Calculations on the (100) surface of BaCaTe4 (P4/nbm) (13.8 Å film) with N12 yield an E_vac − E_CBM of 3.36 eV.
Calculations on O substituting for S in 2H-TaS2 (P63/mmc) (1 in 16) with HSE06+D3(BJ) (remark: doubtful: the cells may differ in a second way, such as a distortion that only some of them made, so their differences needn't come from the stated change) yield a DOS within ~0.4 eV of E_F of 0.447 states/eV per atom.
Calculations on a Pb_Al center (site 4 of 4) in ScHf2Al9 (P4/mmm) (1 in 36) with mBEEF (remark: doubtful: it includes the strain energy of another functional's geometry) yield a ΔE_sub of 1.45 eV.
With HLE17, we obtain for the (0 1 0) surface of Cd2HgO3 (Imm2) (10.8 Å film) a computed bandgap energy of 0.89 eV.
With DFT-r2SCAN, we obtain for Hf3Ti3AlIn (Pmm2) a cell volume per atom of 19.3 A^3/atom.
With BEEF-vdW, we obtain for Si2S (P21/m) a cell volume per atom of 22.6 A^3/atom.
With DFT-PBEsol, we obtain for W substituting for Hf in CaHfCu4Al2 (P-6m2) (1 in 4) a DOS within ~0.4 eV of E_F of 0.411 states/eV per atom.
With optB88-vdW, we obtain for the (10-10) surface of Mo3Co3Al2 (R32) (6.0 Å film) a computed bandgap energy of 0.00 eV.
With HSE06+D3, we obtain for 3R-Lu2CCl2 a computed bandgap energy of 1.76 eV.
With r2SCAN0, we obtain for Ca6HfSe5S3 (Fmm2) (remark: doubtful: it includes the strain energy of another functional's geometry) a Ca6HfS8–Ca6HfSe8 mixing energy (Fm-3m endmembers as reference) of 9.014 meV atom⁻¹.
With DFT-HSE06, we obtain for a neutral S_i center in Mo3S3I (R-3) (28-atom cell) a DOS within ~0.4 eV of E_F of 0.319 states/eV per atom.
Calculations on Sn3GeS4Se4 (P222) with r2SCAN+D3(BJ) yield an effective mass of electrons of 0.55 mₑ.
With HISS+SOC, we obtain for the (11-20) surface of Cs2SiH6 (P-3m1) (11.5 Å film) a computed bandgap energy of 3.16 eV.
With MACE-MPA-0 (machine-learned potential), we obtain for a Li_Si center (site 5 of 5) in SiC (silicon carbide) (P3m1) (1 in 35) a ΔE_sub of 3.70 eV.
With DFT-r2SCAN, we obtain for a neutral V_Ga center (site 3 of 4) in InGa4NAs4 (Cm) (30-atom cell, from the pure elements) a ΔE_f of 3.56 eV.
With vdW-DF3-opt2, we obtain for AlGa3P2As2 (I4/mmm) a cell volume per atom of 18.0 A^3/atom.